perovskite-structured AgTaO₃, stress-free, space group R-3c | PBEsol (remark: not checked against measurements) | ω_min of the optical phonons at Γ (20-atom cell, nonanalytic term excluded) 13 cm⁻¹ | Gamma-point frequency of the top optical branch (20-atom cell, nonanalytic term omitted) 904 cm⁻¹
rutile cell of 8 TiO₂ formula units in which tellurium replaces 4 of the titanium atoms, one quasi-random cell, stress-free, space group P1 | PBEsol (remark: not checked against measurements; functionals give different forms of the rutile cell) | ω_min of the optical phonons at Γ (24-atom cell, nonanalytic term excluded) 63 cm⁻¹ | Gamma-point frequency of the top optical branch (24-atom cell, nonanalytic term omitted) 793 cm⁻¹
anatase phase of TiO₂, (112) film at +1% biaxial strain, space group C2/c | PBEsol (remark: not checked against measurements) | ω_min of the optical phonons at Γ (24-atom cell, nonanalytic term excluded) 70 cm⁻¹ | Gamma-point frequency of the top optical branch (24-atom cell, nonanalytic term omitted) 799 cm⁻¹
8-formula-unit anatase TiO₂ cell containing 2 Sc_Ti and 2 Cl_O, lowest arrangement found, stress-free, space group P1 | PBEsol (remark: not checked against measurements) | ω_min of the optical phonons at Γ (24-atom cell, nonanalytic term excluded) 47 cm⁻¹ | Gamma-point frequency of the top optical branch (24-atom cell, nonanalytic term omitted) 840 cm⁻¹
perovskite SrTiO₃ with 1 substitutional Ti_Sr and 1 V_Sr in 4 formula units, lowest arrangement found, stress-free, space group P1 | PBEsol (remark: not checked against measurements) | ω_min of the optical phonons at Γ (19-atom cell, nonanalytic term excluded) 83 cm⁻¹ | Gamma-point frequency of the top optical branch (19-atom cell, nonanalytic term omitted) 862 cm⁻¹
CaTiO₃ (perovskite, 8 f.u.) with 1 Sc-for-Ti and 1 Ta-for-Ti substitutions, lowest arrangement found, stress-free, space group P1 | PBEsol (remark: not checked against measurements) | ω_min of the optical phonons at Γ (40-atom cell, nonanalytic term excluded) 51 cm⁻¹ | Gamma-point frequency of the top optical branch (40-atom cell, nonanalytic term omitted) 832 cm⁻¹
perovskite-structured LaLuO₃, (001) film at -3% biaxial strain, space group P21/m | PBEsol (remark: not checked against measurements) | ω_min of the optical phonons at Γ (20-atom cell, nonanalytic term excluded) 64 cm⁻¹ | Gamma-point frequency of the top optical branch (20-atom cell, nonanalytic term omitted) 678 cm⁻¹